compound & space group & functional & ΔH$_{f}$ [eV atom⁻¹] & observed \\
\hline
tetragonal Al$_{2}$Be$_{2}$CsSbTe$_{4}$ & P$\bar{4}$2$_{1}$m & HSE06+D3 & -0.5 & - \\
orthorhombic Os$_{3}$Nd$_{2}$CaSi$_{9}$ & Fmm2 & r²SCAN & -0.6 & - \\
monoclinic TiCu$_{2}$CaO$_{4}$ & P2/c & HSE & -2.2 & - \\
Ca3Sn2O7 & Pnma & r²SCAN & -2.6 & - \\
monoclinic Mg$_{8}$TaO$_{31}$S$_{7}$F & Cm & r2SCAN0 & -2.3 & - \\
tetragonal Hg$_{2}$Pd$_{5}$La & I4/mmm & r²SCAN & -0.5 & - \\
CuMgTeI & P-421m & HSE & -0.7 & - \\
orthorhombic SnF$_{2}$ & Pbcn & r²SCAN & -2.4 & SnF2 (C2/c): formation enthalpy -648.5 kJ/mol (298.15 K) \\
trigonal Nb$_{2}$TiSe$_{6}$ & P$\bar{3}$m1 & r2SCAN+rVV10 & -1.1 & - \\
hexagonal Ni$_{3}$MgLi$_{2}$O$_{8}$ & P6$_{3}$mc & r²SCAN & -1.5 & - \\
monoclinic Hg$_{3}$Cd$_{4}$O$_{7}$HCl & P2$_{1}$/c & r2SCAN+rVV10 & -1.0 & - \\
orthorhombic SnCa & Cmcm & GGA-PBEsol & -0.7 & formation enthalpy -38 kcal/mol (298 K) \\
CsKMnAs2O6 & P21 & r2SCAN+U & -1.8 & - \\
tetragonal Au$_{3}$W$_{8}$Ti$_{4}$ & I4mm & r²SCAN & -0.2 & - \\
tetragonal Cu$_{4}$PSe$_{4}$I & I$\bar{4}$ & r²SCAN & -0.2 & - \\
ThSbF & P-6m2 & r2SCAN+rVV10 & -2.5 & - \\
GdCu11(BO4)(PO4)3 & Cm & r²SCAN & -1.4 & - \\
cubic Be$_{3}$Ni$_{9}$Si$_{4}$ & Pm$\bar{3}$m & r²SCAN & -0.5 & - \\
orthorhombic Ta$_{2}$O$_{5}$ & Pnma & HSE & -2.9 & Ta2O5 (phase not stated): formation enthalpy -488.8 kcal/mol (298 K, combustion calorimetry) \\
orthorhombic Ga$_{3}$BeLiAs$_{4}$ & I222 & r²SCAN & -0.5 & - \\
rhombohedral AgAsS$_{2}$ & R$\bar{3}$ & r2SCAN+rVV10 & -0.2 & - \\
orthorhombic Na$_{3}$SbO & Cmc2$_{1}$ & r2SCAN+rVV10 & -1.1 & - \\
orthorhombic Ca$_{2}$OSe & Pmmn & r²SCAN & -2.7 & - \\
monoclinic La$_{2}$NaSbO$_{6}$ & P2$_{1}$/c & r²SCAN & -2.8 & - \\